First-principles data

orthorhombic LaSeF (Pnma) was studied in r2SCAN+rVV10, where its vibrational Helmholtz free energy at 50 K equals 29 meV/atom, its vibrational Helmholtz free energy at 100 K equals 25 meV/atom, its vibrational Helmholtz free energy at 200 K equals 3 meV/atom, its vibrational Helmholtz free energy at 298 K equals -29 meV/atom, its vibrational Helmholtz free energy at 600 K equals -172 meV/atom and its vibrational Helmholtz free energy at 1000 K equals -420 meV/atom.

hexagonal Hg$_3$AsSe$_4$Br (P6$_3$mc) was studied in r2SCAN+rVV10 and r2SCAN, where its highest thickness-shear piezoelectric coupling K² equals 0.4 %, its highest e$_{31}$,f under substrate clamping equals 0.06 C m⁻² and its largest energy harvesting figure of merit e$_{31}$,f²/ε equals 0.03 GPa.

Y$_2$MgSe$_4$ spinel was studied in r2SCAN + SOC, where its S$_{undoped}$(900 K) with DOS scattering equals -872 μV/K.

Electrons in TiRuRhGa (F-43m) was studied in HSE06 + SOC, where its Seebeck coefficient α for a doping density of 1e+18/cm³ at 600 K equals 5 μV/K, its Seebeck coefficient α for a doping density of 1e+19/cm³ at 600 K equals -28 μV/K, its Seebeck coefficient α for a doping density of 1e+20/cm³ at 600 K equals -206 μV/K and its Seebeck coefficient α for a doping density of 1e+21/cm³ at 600 K equals -111 μV/K.